We ran LAK on r2SCAN geometries on an In atom (bonded to 5 O; 3.84 Å from the defect) at an O vacancy (charge +2; the missing O was bonded to 1 In and 2 Ga; nearest metals Ga at 2.1 Å, Ga at 2.2 Å, In at 2.9 Å, In at 3.3 Å and Ga at 3.4 Å) in amorphous In-Ga oxide (In:Ga = 1:2) (remark: such values missed their lab check, which had only other elements; a learned potential made the glass) and found that its ¹¹⁵In quadrupolar coupling constant C_Q is 255 MHz.